First-principles data

HSE predicts that Ag1 Au1 Cs1 Rb1 S1 Se1 (space group P1) (remark: doubtful: the cells may differ in a second way, such as a distortion that only some of them made, so their differences needn't come from the stated change) has a density of 4.479 g/cm³. r²SCAN gives Ca1 P2 Pd2 Sr1 (space group Pmm2) a density of 5.308 g/cm³, a mean distance to the nearest neighbour of 2.628 Å, a lattice constant a of 4.106 Å, a lattice constant b of 4.310 Å, a lattice constant c of 7.115 Å and a mean distance from Ca to its 10 nearest neighbours of 3.189 Å. r²SCAN gives Co2 Mg3 Sc1 Y1 (space group C2/m) a density of 3.792 g/cm³, a mean distance to the nearest neighbour of 2.668 Å, a lattice constant a of 7.258 Å, a lattice constant b of 7.479 Å, a lattice constant c of 10.63 Å and a β of the conventional cell of 99.84 °. GGA-PBEsol gives KNaCa2Br6 (space group R3) a density of 3.186 g/cm³, a mean distance to the nearest neighbour of 2.900 Å, a lattice constant a of 7.558 Å, a lattice constant c of 19.65 Å and a mean distance from Ca to its 6 nearest neighbours of 2.875 Å. GGA-PBEsol gives Co4 Hf3 Ir4 Sc4 Zr1 (space group P-43m) a density of 11.85 g/cm³, a mean distance to the nearest neighbour of 2.736 Å, a lattice constant a of 6.332 Å, a mean distance from Hf to its 8 nearest neighbours of 2.738 Å and a mean distance from Zr to its 8 nearest neighbours of 2.753 Å. r²SCAN predicts that Mg3ZnN (space group Pm-3m) has a density of 3.294 g/cm³, a mean distance to the nearest neighbour of 2.301 Å, a lattice constant a of 4.250 Å and a mean distance from Mg to its 2 nearest neighbours of 2.125 Å. r²SCAN predicts that ordered HgSe₀.₂Te₀.₈ (space group I-4) has a density of 7.705 g/cm³, a mean distance to the nearest neighbour of 2.770 Å, a lattice constant a of 10.27 Å, a lattice constant c of 6.505 Å and a mean distance from Hg to its 4 nearest neighbours of 2.816 Å. HSE predicts that ZnCd5Be2S4Te4 (space group Cm) has a density of 5.087 g/cm³, a mean distance to the nearest neighbour of 2.387 Å, a lattice constant a of 14.47 Å, a lattice constant b of 8.406 Å, a lattice constant c of 8.359 Å and a β of the conventional cell of 124.4 °. HSE06+D3 gives Bi5 S12 Sb3 (space group Pm) a density of 5.982 g/cm³, a mean distance to the nearest neighbour of 2.573 Å, a lattice constant a of 11.12 Å, a lattice constant b of 3.913 Å, a lattice constant c of 11.46 Å and a β of the conventional cell of 90.35 °. r²SCAN gives C1 Si2 Sn1 (space group Ama2) a density of 4.498 g/cm³, a mean distance to the nearest neighbour of 1.988 Å, a lattice constant a of 3.183 Å, a lattice constant b of 11.11 Å, a lattice constant c of 7.808 Å and a mean distance from C to its 4 nearest neighbours of 1.988 Å. HSE predicts that Ca1 N4 O8 Ta4 Zn3 (space group P-42m) has a density of 8.239 g/cm³, a mean distance to the nearest neighbour of 2.075 Å, a lattice constant a of 5.345 Å, a lattice constant c of 8.069 Å, a mean distance from Ca to its 8 nearest neighbours of 2.556 Å and a mean distance from Zn to its 8 nearest neighbours of 2.514 Å. r²SCAN gives Cr4 Cu1 Te8 (space group F-43m) a density of 6.282 g/cm³, a mean distance to the nearest neighbour of 2.634 Å, a lattice constant a of 11.10 Å and a mean distance from Cr to its 6 nearest neighbours of 2.724 Å.